Computed values

1. single Pt atom adsorbed at an A-type, square-microfaceted step of Pd(111): transition-state theory on r²SCAN+rVV10 with PBEsol's prefactor (remark: this method missed its lab check on barriers; the adatom is metastable, as it's lower once it enters or rearranges the surface; the slab's magnetism may be an artefact; only a scale, as the barrier is under 3 kT) rate per path of hopping on the terrace (400 °C) 1.2e+11 s⁻¹
2. amorphous In-Ga-Zn-O (In:Ga:Zn = 3:2:1), O atom (bonded to 2 In and 2 Ga; 3.44 Å from the defect) at an O vacancy (charge 0; the missing O was bonded to 2 In, 1 Ga and 1 Zn; nearest metals Zn at 1.5 Å, Ga at 1.7 Å, In at 2.2 Å, In at 2.7 Å and In at 3.2 Å): LAK on r²SCAN geometries (remark: such values missed their lab check; a learned potential made the glass) quadrupole coupling C_Q of ¹⁷O 3.05 MHz
3. ScAl (Pm-3m), solute Si atoms, chemical potentials bounded by the elemental phases or spontaneous vacancy formation, competing compounds not considered: optB86b-vdW on r²SCAN geometries (remark: the same calculation in r2SCAN missed its lab check; this route is in doubt) equilibrium activation energy of diffusion by Al vacancies, from its most stable site (Sc-rich) 2.75 eV, equilibrium activation energy of diffusion by Al vacancies, from its most stable site (Al-rich) 3.70 eV
4. thermally activated ALD of Ir on iridium (111) with an Ir(hexafluoroacetylacetonato)(CO)2 half-cycle followed by the B2H6 half-cycle, doses: 10 Pa for 2 s then 100 Pa for 10 s, with 5 s purges, hfac: hexafluoroacetylacetonate: a mean-field microkinetic model on RPBE//rev-vdW-DF2 (worse than guessing on published processes) (remark: this model missed its lab check; the model has no sink for the precursor's carbon, so any that stays limits growth; saturation is unsure, as dense layers rebuild the surface; no growth of Ir, with solid B favoured; that may be false, as this functional puts deposition too far uphill) net Ir growth per cycle (100 °C) 0.00 atoms/nm², net Ir growth per cycle (200 °C) 0.00 atoms/nm², net Ir growth per cycle (300 °C) 0.00 atoms/nm², net Ir growth per cycle (400 °C) 0.00 atoms/nm²
5. SiO2 on (110)-oriented Si0.75Ge0.25 strained to match the silicon lattice, O dangling bond (backed by one Si) with F in place of the O (charge 0; 5.8 Å into the amorphous SiO2 from the interface; nearest its centre are F at 0.0 Å, Si at 1.6 Å and O at 2.6 Å) in a stack: PBEsol on HSE06 geometries (remark: atoms' shifts narrowly missed their lab check; one small model of the interface) initial-state O 1s binding-energy shift caused by the defect (mean over 2 atoms 3.5 Å from the defect's centre) 0.09 eV, initial-state Si 2p binding-energy shift caused by the defect (one atom 3.5 Å from the defect's centre) -0.10 eV, initial-state O 1s binding-energy shift caused by the defect (one atom 3.8 Å from the defect's centre) -0.08 eV, initial-state O 1s binding-energy shift caused by the defect (one atom 4.0 Å from the defect's centre) 0.01 eV, initial-state Si 2p binding-energy shift caused by the defect (one atom 4.0 Å from the defect's centre) 0.06 eV, initial-state Si 2p binding-energy shift caused by the defect (one atom 4.1 Å from the defect's centre) 0.05 eV
6. interstitial oxygen near the interface of an Al2O3 layer on Ga-terminated GaAs(001), 0.5 Å into the GaAs from interface 2, the lower cation-terminated (001) face of GaAs against Al2O3, bonded to 1 As + 1 Ga at charge 0, bonded to 1 Al + 2 Ga at charge -2: HISS (remark: one site in one model; its depth differs with its charge; the same calculation in HSE06 missed its lab check) transition level above valence band of GaAs (0/-2) 1.35 eV
7. CuAu-I Ga0.5Al0.5As, Pd_Al, ordered alloy: HSE06 zero phonon line (electron capture at charge 0) 1.04 eV, relaxation energy (electron capture at charge 0) 0.21 eV, mean phonon energy (electron capture at charge 0) 24 meV, lower bound on the Huang Rhys factor (electron capture at charge 0) 8.9, classical barrier to nonradiative capture (electron capture at charge 0) 0.80 eV, emission peak if radiative (electron capture at charge 0) 0.83 eV
8. amorphous Ga-Zn mixed oxide with a molar Ga-to-Zn ratio of 1:2, Zn atom (bonded to 4 O; 3.38 Å from the defect) at an O vacancy holding two H (charge +2; as one H on metal and a hydroxyl; the missing O was bonded to 1 Ga and 3 Zn; nearest metals Ga at 1.7 Å, Zn at 2.3 Å, Zn at 2.8 Å, Zn at 3.0 Å and Zn at 3.4 Å): r2SCAN (remark: such values missed their lab check; a learned potential made the glass) quadrupole coupling C_Q of ⁶⁷Zn -14.1 MHz, field-gradient asymmetry η 0.13
9. wurtzite ZnO(10-10) face after fluorination to 11.9 F atoms per nm², Cl atom (bonded to 2 Zn of the surface) of reacted TaCl5 (split into Cl4Ta (on F, O and Zn) and Cl (on Zn)), θ = 0.75 nm⁻²: r²SCAN ΔSCF on r²SCAN+rVV10 geometries (remark: its lab check passed, but had no case like this; the surface is metastable, as it has a lower form; other products may be lower) core-level Cl 2p3/2 binding energy (from the vacuum level of the adsorbate-free surface, calibrated to one measured line) 205.48 eV
10. tetragonal (P42/nmc) ZrO2 with Y on 12.5% of the cation sites and compensating vacancies on 3.12% of the O sites, clamped to the polar phase's (001) plane at -2% biaxial strain, in its own lowest orientation, one quasi-random Zr28Y4O62 cell: HSE06 on r²SCAN+rVV10 geometries (remark: the same calculation in r2SCAN+rVV10 missed its lab check; a more distorted form of the stress-free polar phase is lower) energy relative to the polar Pca21 film -53.0 meV per formula unit
11. rutile SnO2 (P4_2/mnm), In_Sn, charge +1, spin 1, about C2v symmetry, nucleus: Sn with 6 O at 2.00 to 2.17 Å, 2.17 Å from the atom with the most spin, mean of 2 alike: HSE06 net spin on the atom (in its Voronoi cell) -0.006 electrons, net s spin on the atom (in its PAW sphere) -0.003 electrons, net p spin on the atom (in its PAW sphere) -0.006 electrons, net d spin on the atom (in its PAW sphere) -0.003 electrons, net f spin on the atom (in its PAW sphere) 0.001 electrons
12. Ar migration along the fcc Rh Σ11 (113)[1-10] symmetric tilt GB: r2SCAN (remark: this method missed its lab check) activation energy including any defect formation (along [1-10]) 2.48 eV, activation energy including any defect formation (along [33-2]) 2.97 eV, activation energy in the easiest direction minus the bulk's -0.24 eV, activation energy in the easiest direction minus the bulk's, plus the segregation energy -1.36 eV
13. β-Si3N4(10-10) with 4.5 NH2 and 4.5 NH per nm², band of the wag of NH2 bonded to Si (the higher in wavenumber of 2 such; one mode per cell) at the reacting site after the step N-H* + HfCl4 → N-HfCl3* + HCl, 1.3 nm² cell: PBEsol (remark: such values missed their lab check in r2SCAN+rVV10; the product may have lower forms) harmonic wavenumber 763 cm-1
14. interstitial H near the interface of HfSiO4 on Si(001), 0.2 Å into the amorphous HfSiO4 from interface 1, the upper (001) face of Si against HfSiO4, bonded to 1 Hf + 1 Si at charge +1, bonded to 1 Si at charge -1: HISS (remark: one site in one model; includes a wider rearrangement of the stack; its rebonding leaves an atom further out short of a bond; not converged with the cell's size; the same calculation in HSE06 missed its lab check) effective correlation energy U (charge 0) -1.71 eV
15. reaction Si3H8* → SiH3SiH2SiH2* + H* on Si-terminated C54-TiSi2(111) precovered with 3.9 (Cp) per nm², A = 1.82 nm²: optB88-vdW//rev-vdW-DF2 (remark: the same calculation in rev-vdW-DF2 missed its lab check on clean surfaces' barriers; it may split as it lands; the layer has a lower arrangement that the search missed; the barrier may be too high, as the path starts above the reactants' lowest state; the barrier may be too low, as DFT didn't follow the whole path) activation barrier from the adsorbed reactant 1.79 eV
16. rutile TiO2, vanadium substitutional on Ti, μ_tot(q = 0) = 1 μB, μ_tot(q = -1) = 2 μB: HISS (remark: depends on the cell's size; the host also self-traps holes; such values missed their lab check) vertical emission energy if radiative (hole capture at charge -1) 1.17 eV, vertical photoionization energy (hole release from charge 0) 3.69 eV
17. wurtzite AlN, (Zr_Al–Ca_Al) defect complex, lowest-energy structure taken separately for each charge: DD-r²SCAN (remark: not checked against measurements) relaxation volume (charge -1, Fermi level at the valence band top) 22.1 Å³, relaxation volume (charge -1, Fermi level at the conduction band bottom) 15.1 Å³, slope of the formation energy with tensile biaxial strain in the (001) plane (charge -1, Fermi level at the valence band top) -726 meV/%, slope of the formation energy with tensile strain under uniaxial stress along [100] (charge -1, Fermi level at the valence band top, minimum over orientations) -279 meV/%, slope of the formation energy with tensile strain under uniaxial stress along [100] (charge -1, Fermi level at the valence band top, maximum over orientations) -248 meV/%
18. rhombohedral InSe, Cr_i: r²SCAN+rVV10 with HSE06 band edges (remark: a lower state may be missing; a further charge may be stable) lowest stable charge 0.00 e
19. amorphous Ga-Zn oxide (Ga:Zn = 1:1), Zn atom (bonded to 5 O; 2.65 Å from the defect) at interstitial H (charge +1; as a hydroxyl; nearest metals Zn at 2.3 Å, Ga at 2.6 Å, Ga at 2.6 Å, Zn at 2.6 Å and Zn at 2.7 Å): LAK on r²SCAN geometries (remark: such values missed their lab check; a learned potential made the glass) quadrupole coupling C_Q of ⁶⁷Zn 13.5 MHz
20. c-BAs, Na_B, 1×10²⁰ cm⁻³ defects in the -2 charge state, Na displaced on relaxation into an interstitial–vacancy-like pair, without phonon–carrier scattering: PBEsol (partly with r²SCAN force constants) + T-matrix and Boltzmann transport (remark: the same calculation in r2SCAN missed its lab check on dopants that give free carriers; from a small supercell, whose images affect the defect strongly; rough, as a distortion around the defect is nearly unstable) mean phonon-defect scattering rate from the mass change alone (1.5 THz) 0.0067 ns⁻¹, mean phonon-defect scattering rate from the mass change alone (2 THz) 0.023 ns⁻¹, mean phonon-defect scattering rate from the mass change alone (3 THz) 0.15 ns⁻¹, mean phonon-defect scattering rate from the mass change alone (4 THz) 0.85 ns⁻¹, mean phonon-defect scattering rate from the mass change alone (6 THz) 1.3 ns⁻¹, mean phonon-defect scattering rate from the mass change alone (8 THz) 0.29 ns⁻¹
21. near-interfacial V_O in an amorphous La2O3/HfO2 bilayer, both layers amorphous, 2.2 Å from interface 2 in a-HfO2, coordinated by 4 Hf: HSE06 (remark: one site in one model) net spin moment (charge state -2) 0.00 μB, shortest distance across the vacancy, Hf-Hf (charge state -2) 3.29 Å
22. hydroxyl-covered m-HfO2(-111) with terminal OH at 2.3/nm², bridging OH at 2.3/nm² and H2O at 2.3/nm², F atom (bonded to Mo, and to Hf of the surface; accepting an H bond from O; F-Mo 2.12 Å, F-surface Hf 2.16 Å; one of 2 alike) of intact adsorbed MoF6, θ = 0.76 nm⁻²: HSE06 ΔSCF on r²SCAN+rVV10 geometries (remark: its lab check passed, but had no case like this; a bond of the surface opens) core-level F 1s binding energy (from the vacuum level of the adsorbate-free surface, calibrated to one measured line) 689.58 eV
23. alpha-Ga2O3 (R-3c), Cr_Ga, neutral charge state, spin moment 3 μB, defect density 1×10²⁰ cm⁻³, within the RTA at 300 K: HSE06 (partly with r²SCAN force constants) + T-matrix and Boltzmann transport (remark: the same calculation in r2SCAN missed its lab check; leaves out scattering by the defect's spin or reorientation) phonon frequency (below which 50% of the heat is carried) 2.6 THz, phonon mean free path (below which 50% of the heat is carried) 60 nm
24. gas-phase oxidative addition of CH4 to CuI to form CuH(CH3)I: ωB97X-D3(BJ) (remark: a species has a lower, rearranged form; a species is a high-lying triplet, not what would really form) Hirshfeld charge on the Cu in the product 0.37 e
25. fluorinated m-HfO2(-111) with 18.3 F/nm², reaction Hf(OH)2* + 2 F* → Hf vacancy + HfF2(OH)2(g) at a top Hf atom (originally bonded to 6 F; already out on the surface, 6.3 Å from its lattice site), rebuilt surface, 1.31 nm² simulation cell: ωB97M-V//r²SCAN+rVV10 (remark: not checked against measurements; the surface has many rebuilt forms, and lower ones may exist; the surface is metastable, as it has a lower form) desorption energy of the etch product 3.07 eV
26. [ReO3(C6H5O2)(H2O)]⁰(aq), distorted octahedral, singlet, ligand bound by 1 phenolic O and 1 phenolic OH, protonated at coordinated phenolic O; ligand, in any protonation state: catecholate: ωB97M-V/SMD//B3LYP-D4 with no outer waters intrinsic atomic orbital charge on Re 2.19 e, intrinsic atomic orbital charge on the catecholate ligand -0.35 e, mean intrinsic atomic orbital charge per oxo ligand -0.66 e, intrinsic atomic orbital charge on the water ligand 0.14 e, intrinsic atomic orbital charge on the most positive H 0.451 e
27. isolated Mg adatom on Cl-terminated Si(100)-(2×1) (one Cl per dimer atom): r²SCAN+rVV10 (remark: the adatom is metastable, as it's lower once it enters or rearranges the surface; may depend on the cell and k-mesh) distance to the nearest Cl atom (at its lowest site) 2.61 Å, height above the clean surface's outermost atom (at its lowest site) -0.79 Å, Bader charge (at its lowest site) 1.57 e, magnitude of its Hirshfeld spin moment (at its lowest site) 0.21 μB
28. Ti at the coincidence interface of Ir(111) with two sheets of graphene, substituting on the most compressed Ir site, one solute atom per 0.83 nm², matched at 13:16 surface cells, rotated by 13.9°, graphene strained by -0.5% and -0.5%: r²SCAN+rVV10 (remark: not checked against measurements; an idealized interface, with no sites tried inside the graphene) segregation energy from a substitutional site in bulk Ir (negative if bound) -0.55 eV
29. GaF3 (amorphous), ligand transfer F* + Si(CH3)4 → CH3* + SiF(CH3)3, which hands CH3 to a top Ga atom (originally bonded to 5 F), cell area 1.39 nm²: ωB97M-V//r²SCAN+rVV10 (remark: r2SCAN+rVV10 missed its lab check on barriers; one site of one small amorphous model; the product has a lower form) overall barrier (largest rise from any state to a later one, desorption included) 1.37 eV
30. Si2H6* dissociation to 2 SiH3* on the Si-terminated (112) surface of tetragonal MoSi2 with 6.5 Br adatoms per nm², A = 1.24 nm²: r²SCAN+rVV10//rev-vdW-DF2 (remark: the same calculation in rev-vdW-DF2 missed its lab check on clean surfaces' barriers; the layer has a lower arrangement that the search missed; the surface itself rearranges; DFT didn't follow the whole path) energy of the transition state relative to the gas-phase reactant 1.37 eV, energy of the transition state less that on the clean surface, both relative to the gas 1.23 eV
31. O vacancy in the near-interface region of the SiO2/4H-SiC stack with polar interfaces, model 3, depth 2.3 Å in a-SiO2 from interface 2 with the C face (000-1) of 4H-SiC, site with 2 Si neighbours: HSE06 (remark: one site in one model; this method missed its lab check) isotropic Si-29 hyperfine coupling of the atom with the most spin (charge state +1) -892.6 MHz
32. Si3N4/GaN (polar faces), N atom (bonded to 2 Si at 1.74 to 1.75 Å and 1 Ga at 1.97 Å; 0.0 Å from the defect's centre; 1.3 Å into the amorphous Si3N4 from the interface at the Ga face (0001) of GaN) at an N dangling bond (backed by two Si and one Ga) (charge 0; spin moment 1 μB; 1.3 Å into the amorphous Si3N4 from the interface at the Ga face (0001) of GaN) in a stack: r²SCAN ΔSCF on HSE06 geometries (remark: atoms' shifts narrowly missed their lab check; one small model of the interface; the mean of any spin-split line; the carrier is trapped on other atoms nearby; includes this model's interface dipole) core-level N 1s binding-energy shift (relative to the mean line inside the GaN without the defect) -0.38 eV